We ran ωB97M-V//ωB97X-D3(BJ) on gaseous Fe(C6H6)(C4H6) (name: (benzene)(butadiene)iron) and found that its weight of Fe-centered 3d orbitals in the vertical-ionization hole orbital is 72 %, its weight of C-centered 2p orbitals in the vertical-ionization hole orbital is 23 % and its root-mean-square orbital radius r_rms of the electron removed by vertical ionization is 1.4 Å.